Calculated properties

[r2SCAN+rVV10] orthorhombic Ru4NiPdAl4 (Amm2, #38) (remark: doubtful: the cell and its end members may not have kept one structure): energy of mixing from Ru2NiAl2 and Ru2PdAl2 in the I4mm structure = 21.29 meV/atom
[PBEsol] rhombohedral NaAg2ScCl6 (R3, #146): elastic constant C33 = 41.91 GPa, elastic constant C44 = 9.01 GPa, Poisson's ratio (Hill average) = 0.390, longitudinal speed of sound in a polycrystal = 3.561 km/s, transverse speed of sound in a polycrystal = 1.515 km/s, elastic Debye temperature = 178.8 K